Simulation summary

Calculations on a pair made of a lithium interstitial defect and iron incorporated on the gallium sublattice (Li_{i}–Fe_{Ga}) in monoclinic Ga2O3 (charge +1, spin 5/2, on the Ga site with 6 O at a mean 2.00 Å, about C1 symmetry, nucleus: O with 3 Ga at 1.86 to 2.11 Å and 1 Fe at 2.05 Å, 2.05 Å from the atom with the most spin) with r²SCAN on HSE06 geometries (remark: in a test radical the isotropic part was over 25% off the all-electron value) yield a ¹⁷O A_iso of -11.6 MHz and a ¹⁷O dipolar hyperfine coupling T (A∥ = a_iso + 2T) of -3.03 MHz.
Calculations on Cu on La's site in hexagonal La2O3 (P-3m1) (charge +1, spin 1/2, about C1 symmetry, nucleus: O with 4 La at 2.37 to 2.45 Å, 2.92 Å from the atom with the most spin) with r²SCAN on HSE06 geometries (remark: a lower, rearranged state exists; in a test radical the isotropic part was over 25% off the all-electron value) yield a ¹⁷O A_iso of -5.86 MHz and a ¹⁷O dipolar hyperfine coupling T (A∥ = a_iso + 2T) of -7.20 MHz.
With r²SCAN on HSE06 geometries, we obtain for chlorine incorporated on the oxygen sublattice (Cl_{O}) in cubic Y2O3 (charge 0, spin 1/2, about C1 symmetry, nucleus: O with 4 Y at 2.21 to 2.28 Å, 4.18 Å from the atom with the most spin) (remark: in a test radical the isotropic part was over 25% off the all-electron value) a ¹⁷O A_iso of -16.7 MHz and a ¹⁷O dipolar hyperfine coupling T (A∥ = a_iso + 2T) of -4.13 MHz.
Calculations on Os on Sn's site in rutile SnO2 (P42/mnm) (charge +1, spin 3/2, about D2h symmetry, nucleus: O with 1 Os at 1.96 Å and 2 Sn at 2.11 to 2.13 Å, 1.96 Å from the atom with the most spin, mean of 4 alike) with HSE06 hybrid DFT yield a ¹⁷O A_iso of -2.94 MHz, a ¹⁷O dipolar hyperfine coupling T (A∥ = a_iso + 2T) of -4.62 MHz, an eQV_zz/h at the ¹⁷O nucleus of 6.14 MHz, an EFG asymmetry parameter η of 0.38, a site spin magnetisation (Voronoi-cell integration) of 0.129 electrons and a net s-electron spin within the atom's projector augmented-wave sphere of 0.001 electrons.